Simulation summary

| Crystal | System | Functional | Remark | Result |
|---|---|---|---|---|
| Zr adatom on Cu(111) | - | r2SCAN+rVV10 | this method missed its lab check on metal adatoms; functionals disagree on its spin | adsorption energy from the free atom (negative if bound) -4.101 eV |
| OH-terminated amorphous HfO₂ (6.7 OH nm⁻²) | surface Hf atom (bonded to 6 O, and to O of the adsorbate; 3.0 Å below the adsorbate-free surface's top heavy atom) beside the adsorbed product of the step O-AlMe2* + H2O → O-AlMe(OH)* + CH4 (earlier: AlMe3 monomer binds at O-H and loses Me as CH4), adsorption density 0.84 nm⁻² | HSE06 ΔSCF on r2SCAN+rVV10 geometries | its lab check passed, but had no case like this; one small patch, and a learned potential made the glass; its calibration, in a metal, may not carry over; the product may have lower forms; less sure for a transition metal in a compound | core-level Hf 4f7/2 binding energy (from the vacuum level of the adsorbate-free surface, calibrated to one measured line) 21.01 eV |
| hydroxylated α-cristobalite SiO₂(101) (single silanols, 4.9 OH/nm²) | C atom (in C12H33N4Ti; bonded to 3 H and N; one of 4 alike) of reacted Ti(NEtMe)4 (turned into C12H33N4Ti (with H from the slab, on O)), adsorption density 0.61 nm⁻² | r2SCAN ΔSCF on r2SCAN+rVV10 geometries | not checked against measurements; other products may be lower | core-level C 1s binding-energy shift (relative to C bonded to 3 H and N in gaseous Ti(NEtMe)4, a mean over 4 such atoms) 0.02 eV; initial-state part of the C 1s shift (relative to C bonded to 3 H and N in gaseous Ti(NEtMe)4, a mean over 4 such atoms) 0.59 eV; final-state (screening) part of the C 1s shift (relative to C bonded to 3 H and N in gaseous Ti(NEtMe)4, a mean over 4 such atoms) -0.57 eV |
| KNbO₃(001) thin-film capacitor (polar tetragonal P4mm phase) with TiN(001) electrodes at zero bias (short circuit) | 17 cation planes thick, ending in KO, rock-salt TiN strained to fit the film, started as one domain, polarity named as it started, planes counted from the interface that the polarization points away from | r2SCAN+rVV10 | not checked against measurements; the electrode is strained by up to 6.0%; the film split into two opposed domains, so its polarization and field are only means | density of states at the Fermi level in cation plane 1 0.015 per eV per cation; density of states at the Fermi level in cation plane 2 0.52 per eV per cation; density of states at the Fermi level in cation plane 3 0.0055 per eV per cation; density of states at the Fermi level in cation plane 4 0.38 per eV per cation; density of states at the Fermi level in cation plane 5 0.0055 per eV per cation; density of states at the Fermi level in cation plane 6 0.47 per eV per cation |